DFT results

hybrid DFT (HSE06) run on 3C-silicon carbide [F-43m, cubic], Coᵢ, +1 charge state with 2 unpaired e⁻ (remark: from a small supercell, whose images affect the defect strongly) finished: distance from Co to Si (the 4th to 6th nearest Si) = 2.36 Å, stretching force constant between Co and Si (the 4th to 6th nearest Si) = 3.7 eV/Å²